Within r²SCAN, NbTaY2O8 in P2 is found to have a mean separation ⟨d⟩ between yttrium and its 8 closest neighbors of 2.367 angstrom. M'-YTaO4 in P2/c was studied in GGA-PBEsol, where its mean separation ⟨d⟩ between yttrium and its 8 closest neighbors equals 2.354 angstrom. Nb2YLaO8 in P2 was studied in r²SCAN, where its mean separation ⟨d⟩ between yttrium and its 8 closest neighbors equals 2.398 angstrom and its mean separation ⟨d⟩ between lanthanum and its 8 closest neighbors equals 2.474 angstrom.